the gas-phase dissociative ionization e⁻ + Pt(CO)3(SMe2) → Pt(CO)2(SMe2)⁺ + CO + 2 e⁻ by B2GP-PLYP-D3(BJ)//ωB97X-D3(BJ) (remark: not checked against measurements) -> 0 K thermochemical limit for the reaction 8.29 eV
the gas-phase dissociative ionization e⁻ + TeMe(NEt2) → TeMe + NEt2⁺ (rearranged) + 2 e⁻ by PBE0-D3(BJ)//ωB97X-D3(BJ) (remark: not checked against measurements) -> 0 K thermochemical limit for the reaction 6.76 eV
the gas-phase dissociative electron attachment e⁻ + CrO2Et2 → CrO2Et + C2H5⁻ by B2GP-PLYP-D3(BJ)//ωB97X-D3(BJ) (remark: not checked against measurements; the double hybrid and the other functionals disagree; spin-contaminated) -> 0 K thermochemical limit for the reaction 3.37 eV
gas-phase dissociative ionization e⁻ + YH(OEt)2 → YH(OEt) + OEt⁺ (rearranged) + 2 e⁻ by CCSD(T)//ωB97X-D3(BJ) (remark: not checked against measurements) -> 0 K thermochemical limit for the reaction 11.35 eV
the gas-phase dissociative electron attachment e⁻ + SbMe2(tBu) → SbMe(tBu)⁻ + CH3 by ωB97M-V//ωB97X-D3(BJ) (remark: not checked against measurements) -> 0 K thermochemical limit for the reaction 1.52 eV
the gas-phase dissociative electron attachment e⁻ + Hf(SiCl3)(NMe2)3 → Hf(NMe2)3 + SiCl3⁻ by PBE0-D3(BJ)//ωB97X-D3(BJ) (remark: not checked against measurements) -> 0 K thermochemical limit for the reaction 0.70 eV
gas-phase ion-pair formation e⁻ + GeCl2(PMe3) → GeCl(PMe3)⁺ + Cl⁻ + e⁻ by CCSD(T)//ωB97X-D3(BJ) (remark: not checked against measurements) -> 0 K thermochemical limit for the reaction 6.51 eV
the gas-phase dissociative ionization e⁻ + Al(CH2tBu)Cl2 → Al(CH2tBu)Cl + Cl⁺ + 2 e⁻ by CCSD(T)//ωB97X-D3(BJ) (remark: not checked against measurements) -> 0 K thermochemical limit for the reaction 17.99 eV
electron-impact fragmentation of Co(OAc)₃ gas into the positive ion Co(OAc)₂⁺ and the negative ion OAc⁻ by r2SCAN-D4//ωB97X-D3(BJ) (remark: not checked against measurements) -> 0 K thermochemical limit for the reaction 7.76 eV
ion-pair channel of gas-phase MoO₂Cl₂(thf) under electron impact, e⁻ + MoO₂Cl₂(thf) → MoO₂Cl₂⁻ + C4H8O•⁺ + e⁻, thf: tetrahydrofuran by r2SCAN-D4//ωB97X-D3(BJ) (remark: not checked against measurements) -> 0 K thermochemical limit for the reaction 7.04 eV
the gas-phase dissociative electron attachment e⁻ + Pt(OH)(dmap) → Pt(OH) + dmap⁻, dmap: 1-dimethylamino-2-propoxo by ωB97M-V//ωB97X-D3(BJ) (remark: not checked against measurements) -> 0 K thermochemical limit for the reaction 2.26 eV
gas-phase dissociative ionization e⁻ + LaCl2(NMe2) → LaCl2 + NMe2⁺ (rearranged) + 2 e⁻ by r2SCAN-D4//ωB97X-D3(BJ) (remark: not checked against measurements) -> 0 K thermochemical limit for the reaction 9.47 eV
gas-phase dissociative ionization e⁻ + ScCp2H → ScCpH + Cp⁺ + 2 e⁻ by r2SCAN-D4//ωB97X-D3(BJ) (remark: not checked against measurements) -> 0 K thermochemical limit for the reaction 12.58 eV
gas-phase dissociative ionization e⁻ + LaH(OiPr)2 → LaH(OiPr) + OiPr⁺ (rearranged) + 2 e⁻ by B2GP-PLYP-D3(BJ)//ωB97X-D3(BJ) (remark: not checked against measurements) -> 0 K thermochemical limit for the reaction 10.48 eV
dissociative attachment process e + FeCl₂(CO)₂ → Cl + FeCl(CO)₂⁻ in the gas phase by CCSD(T)//ωB97X-D3(BJ) (remark: not checked against measurements; a large triples correction) -> 0 K thermochemical limit for the reaction 1.28 eV
the gas-phase ion-pair formation e⁻ + SH(NMe2) → SH⁻ + NMe2⁺ (rearranged) + e⁻ by B2GP-PLYP-D3(BJ)//ωB97X-D3(BJ) (remark: not checked against measurements) -> 0 K thermochemical limit for the reaction 6.01 eV
gas-phase electron-attachment dissociation of SiCl₃[N(SiMe3)2] into SiCl₃ + [N(SiMe3)2]⁻, hmds: bis(trimethylsilyl)amido by B2GP-PLYP-D3(BJ)//ωB97X-D3(BJ) (remark: not checked against measurements) -> 0 K thermochemical limit for the reaction 2.29 eV
the gas-phase dissociative ionization e⁻ + GaH(NMe2) → GaH + NMe2⁺ (rearranged) + 2 e⁻ by B2GP-PLYP-D3(BJ)//ωB97X-D3(BJ) (remark: not checked against measurements) -> 0 K thermochemical limit for the reaction 7.47 eV
gas-phase dissociative ionization e⁻ + BCl2(NHtBu) → BCl2⁺ + NHtBu + 2 e⁻ by CCSD(T)//ωB97X-D3(BJ) (remark: not checked against measurements) -> 0 K thermochemical limit for the reaction 12.92 eV
dissociative attachment process e + AlCl₂(OCH₂CF₃) → Cl + AlCl(OCH₂CF₃)⁻ in the gas phase by CCSD(T)//ωB97X-D3(BJ) (remark: not checked against measurements) -> 0 K thermochemical limit for the reaction 2.75 eV
e⁻ + ZrCl₃(bis(trimethylsilyl)amide) → ZrCl₃ + rearranged bis(trimethylsilyl)amide⁺ + 2 e⁻ in the gas phase, hmds: bis(trimethylsilyl)amido by B2GP-PLYP-D3(BJ)//ωB97X-D3(BJ) (remark: not checked against measurements) -> 0 K thermochemical limit for the reaction 10.47 eV
gas-phase dissociative ionization e⁻ + CoCp(CO)(NCMe) → CoCp(CO) + MeCN⁺ + 2 e⁻, NCMe: acetonitrile by r2SCAN-D4//ωB97X-D3(BJ) (remark: not checked against measurements; the double hybrid and the other functionals disagree; a ground state's spin is unsure) -> 0 K thermochemical limit for the reaction 12.57 eV
the gas-phase dissociative electron attachment e⁻ + Zr(NHMe)(NMe2)3 → Zr(NMe2)3⁻ + NHMe by B2GP-PLYP-D3(BJ)//ωB97X-D3(BJ) (remark: not checked against measurements) -> 0 K thermochemical limit for the reaction 3.83 eV
gas-phase dissociative ionization of the Co(CO)(NO)–pyridine complex to Co(CO)(NO)⁺, free neutral pyridine and 2 electrons, py: pyridine by r2SCAN-D4//ωB97X-D3(BJ) (remark: not checked against measurements) -> 0 K thermochemical limit for the reaction 9.33 eV
loss of F⁻ from TaF₄(NH₂) on gas-phase electron attachment to leave neutral TaF₃(NH₂) by CCSD(T)//ωB97X-D3(BJ) (remark: not checked against measurements) -> 0 K thermochemical limit for the reaction 2.95 eV
gas-phase dissociative electron attachment e⁻ + Ti(OMe)3(OSiMe3) → Ti(OMe)3 + OSiMe3⁻ by PBE0-D3(BJ)//ωB97X-D3(BJ) (remark: not checked against measurements) -> 0 K thermochemical limit for the reaction 1.93 eV
gas-phase dissociative ionization e⁻ + Sc(OH)(OEt)2 → Sc(OEt)2⁺ + OH + 2 e⁻ by PBE0-D3(BJ)//ωB97X-D3(BJ) (remark: not checked against measurements) -> 0 K thermochemical limit for the reaction 10.81 eV
the gas-phase dissociative ionization e⁻ + CrCp(NH2) → Cr(NH2) + Cp⁺ + 2 e⁻ by PBE0-D3(BJ)//ωB97X-D3(BJ) (remark: not checked against measurements) -> 0 K thermochemical limit for the reaction 11.65 eV
the gas-phase dissociative electron attachment e⁻ + SnH3(OSiMe3) → SnH2(OSiMe3) + H⁻ by CCSD(T)//ωB97X-D3(BJ) (remark: not checked against measurements) -> 0 K thermochemical limit for the reaction 2.46 eV
gas-phase dissociative electron attachment e⁻ + Co(EtCp)F → Co(EtCp) + F⁻ by B2GP-PLYP-D3(BJ)//ωB97X-D3(BJ) (remark: not checked against measurements) -> 0 K thermochemical limit for the reaction 1.73 eV
gas-phase ion-pair formation e⁻ + TeMe(OSiMe3) → Te(OSiMe3)⁻ + CH3⁺ + e⁻ by PBE0-D3(BJ)//ωB97X-D3(BJ) (remark: not checked against measurements) -> 0 K thermochemical limit for the reaction 10.28 eV
gas-phase ion-pair formation e⁻ + Co(CO)(NO)(thf) → Co(CO)(thf)⁺ + NO⁻ + e⁻, thf: tetrahydrofuran by r2SCAN-D4//ωB97X-D3(BJ) (remark: not checked against measurements) -> 0 K thermochemical limit for the reaction 8.03 eV